Simulation summary

We ran HSE06 (partly with r2SCAN force constants) + T-matrix and Boltzmann transport on the zinc interstitial (Znᵢ) in zincblende GaAs (#216) (1E20 defects/cc, defect charge +2, free-carrier scattering off) (remark: the same calculation in r2SCAN missed its lab check on dopants that give free carriers; the defect's scattering is probably a little low) and found that its mean inverse phonon lifetime at 0.5 THz from defect-induced force-constant changes alone is 0.010 ns⁻¹, its mean inverse phonon lifetime at 1 THz from defect-induced force-constant changes alone is 0.23 ns⁻¹, its mean inverse phonon lifetime at 1.5 THz from defect-induced force-constant changes alone is 3.0 ns⁻¹, its mean inverse phonon lifetime at 2 THz from defect-induced force-constant changes alone is 55 ns⁻¹, its mean inverse phonon lifetime at 3 THz from defect-induced force-constant changes alone is 33 ns⁻¹ and its mean inverse phonon lifetime at 4 THz from defect-induced force-constant changes alone is 75 ns⁻¹.
When the gas-phase reaction SnCl3(NHiPr) → SnCl3(NH2) + propene is calculated with transition-state theory on CCSD(T)//PBE0-D3(BJ) (remark: not checked against measurements), the log10 of the HPL rate constant k∞ in s⁻¹ at 200 °C is -17.5, the log10 of the HPL rate constant k∞ in s⁻¹ at 300 °C is -12.1 and the log10 of the HPL rate constant k∞ in s⁻¹ at 400 °C is -8.2.
When an isolated neutral C–Se atom pair (lowest-energy state found, with respect to the isolated atoms) is calculated with scalar-relativistic PBE0 (remark: not checked against measurements), the energy relative to the separated atoms at R = 0.4 Å is 843.2 eV, the energy relative to the separated atoms at R = 0.45 Å is 602.6 eV, the energy relative to the separated atoms at R = 0.5 Å is 440.4 eV, the energy relative to the separated atoms at R = 0.6 Å is 250.4 eV, the energy relative to the separated atoms at R = 0.7 Å is 152.1 eV and the energy relative to the separated atoms at R = 0.8 Å is 94.23 eV.
When adsorbed layer of I atoms on Si-terminated CoSi₂(111) (simulation cell of 1.12 nm² in the surface plane) is calculated with optB88-vdW//rev-vdW-DF2 (remark: not checked against measurements), the mean reaction energy per adsorbate for forming the adlayer from I2(g), at 6.3 nm⁻² is -1.19 eV, the mean reaction energy per adsorbate for forming the adlayer from I2(g), at 7.2 nm⁻² is -1.13 eV and the mean reaction energy per adsorbate for forming the adlayer from I2(g), at 8.1 nm⁻² is -1.09 eV.
We ran r2SCAN ΔSCF on r2SCAN+rVV10 geometries on a surface Hf atom (bonded to 6 O, and to O of the adsorbate; 1.1 Å below the adsorbate-free surface's top heavy atom) beside reacted acetic acid (split into C2H3O2 (on Hf) and H (on O)) on surface-hydroxylated m-HfO₂(001) (7.6 OH_br/nm²) (coverage 0.95 × 10¹⁴ cm⁻²) (remark: its lab check passed, but had no case like this; its calibration, in a metal, may not carry over; other products may be lower; less sure for a transition metal in a compound) and found that its hafnium 4f7/2 ionisation energy referred to the adsorbate-free surface's vacuum level after calibration against a single measured line is 21.76 eV.
We ran rev-vdW-DF2 on (1,5-cyclooctadiene)(ethylcyclopentadienyl)iridium adsorbed on bare Cu(111) (non-dissociative adsorption, θ = 0.67 nm⁻²) (remark: the same calculation in r2SCAN+rVV10 missed its lab check) and found that its adsorption energy, negative when adsorption is favourable is -0.93 eV.
When gallium-doped 4H-SiC (P6_3mc) containing 1.3×10²¹ cm⁻³ of substitutional Ga_Si (2.78% of that sublattice) (dopants: neutral and periodic, site: hexagonal, neighbors: 4 C, lattice: undoped r2SCAN, site symmetry: 3m, SOC: off) is calculated with DFT (r2SCAN) (remark: the same calculation in HSE06 missed its lab check; another form is close in energy, and other methods may prefer it), the optical effective mass along c of the undoped host in the rigid-band approximation at the same hole concentration is 0.988 m₀ and the conductivity effective mass perpendicular to c for the undoped host with rigid bands at the same hole concentration is 1.11 m₀.
When an O atom (bonded to 4 Zn; 3.55 Å from the defect) at interstitial H (charge -1; as a hydroxyl; nearest metals Zn at 2.5 Å, Zn at 2.6 Å, In at 2.6 Å, In at 2.8 Å and Ga at 2.9 Å) in non-crystalline InGaZnO₄ is calculated with DFT (r2SCAN) (remark: not checked against measurements; a learned potential made the glass; metals trap two of the electrons, and in HSE06 such forms are almost never as stable as charge +1; includes a lasting rearrangement of the glass; without the cell's charged background, about 0.2 eV higher per unit of positive charge; with the core hole its sign may differ), the O 1s BE shift (initial state only) vs. mean O BE of the defect-free film is 0.09 eV and the ΔEB(O 1s, initial state) with respect to the same site in the defect-free cell is -0.02 eV.